Simulation summary

Q: What does HSE06 hybrid DFT give for BaPbTa₂O₆ (#123)?
A: The density of states within about 0.2 eV of the Fermi level is 0.214 states/eV per atom.

Q: What does HSE06+D3 give for C₂N₂ (#61) (at 0.5 GPa)?
A: The lattice constant a is 5.994 Å, the lattice constant b is 7.026 Å, the lattice constant c is 6.215 Å, the density is 1.321 g/cm³, the mean distance to the nearest neighbour is 1.153 Å and the shortest distance from N to its first shell of neighbours is 1.153 Å.

Q: What does DFT (PBEsol) give for Nb₄W₂PtCu (#166)?
A: The lowest optical phonon at the zone centre (negative if imaginary) is 62.80 cm⁻¹.

Q: What does PET-OMat-S+D3(BJ) (machine-learned potential) give for Bi4Te4SeS (P2/m) (-0.75% uniaxial strain along [010])?
A: The volume is 31 Å³ per atom.

Task: estimate the r2SCAN meta-GGA result for TaHf₇N₄ (#156).
Answer: density 13.56 g/cm³, mean distance to the nearest neighbour 2.246 Å, lattice constant a 3.201 Å, lattice constant c 20.51 Å and mean distance from the Hf site to its 3 nearest neighbours 2.255 Å

Q: What does MS-PBEl give for MoCo₄Al₅ (#123) ((100)-plane biaxial strain: -1%)?
A: The density of states within about 0.2 eV of the Fermi level is 0.564 states/eV per atom.

Task: estimate the DFT-LDA result for C2H6N4Se2 (P21/c) (+1.5% biaxial strain in the (001) plane).
Answer: electron effective mass 3.02 electron masses

Q: What does AM05 give for Ba2CoAuN2 (Pmmm) (on the lattice of Ba2CoCuN2)?
A: The density of states within about 0.4 eV of the Fermi level is 0.632 states/eV per atom and the largest spin moment on one atom is 0.689 μB.

Q: What does AM05 give for NaCd₂AlTe₄ (#121)?
A: The formation energy is -0.5 eV per atom.

Task: estimate the HSE06 hybrid DFT result for Cs₆OSe₂ (#164).
Answer: computed band gap 2.7 eV

Q: What does HSE06 hybrid DFT give for Ca₂TeF₂ (#164) ((112̄0)-plane biaxial strain: -1%)?
A: The computed smallest direct gap is 2.466 eV, the energy relative to the unstrained cell is 1.281 meV/atom and the mean in-plane stress, positive in tension is -0.986 GPa.

Q: What does DFT-LDA give for MnRu2PtNi4 (P4/mmm)?
A: The elastic constant C13 is 223.0 GPa, the elastic constant C33 is 356.9 GPa, the elastic constant C44 is 173.2 GPa, the largest spin moment on one atom is 2.050 μB, the magnetocrystalline anisotropy (positive for an easy axis) is 0.074 meV/atom and the magnetocrystalline anisotropy per volume (positive for an easy axis) is 1.024 MJ/m³.

Task: estimate the DFT-LDA result for CsAuS2 (Cmcm) (remark: doubtful: it includes the strain energy of another functional's geometry).
Answer: formation energy -0.6 eV per atom

Task: estimate the r2SCAN meta-GGA result for NbV₇B₈ (#5) ((001)-plane biaxial strain: +2%).
Answer: density of states within about 0.4 eV of the Fermi level 0.359 states/eV per atom, energy relative to the unstrained cell 15.86 meV/atom and mean in-plane stress, positive in tension 12.99 GPa

Q: What does PET-MAD-S 1.6 (machine-learned potential) give for CdZn₄S₃Se₂ (#119)?
A: The shear modulus (Hill average) is 26.94 GPa, the Young's modulus (Hill average) is 71.12 GPa, the elastic constant C11 is 109.8 GPa, the elastic constant C12 is 31.41 GPa, the elastic constant C13 is 54.78 GPa and the elastic constant C33 is 91.19 GPa.

Task: estimate the r2SCAN meta-GGA result for Li₂HgSiS₃Se (#1).
Answer: energy relative to the Cm order with 67% unlike pairs 3.808 meV/atom